DFT results

Ba2Pt6GeAs [#166]; r2SCAN; ε_2^inter(3 eV): 13; ε_2^inter(5 eV): 6.0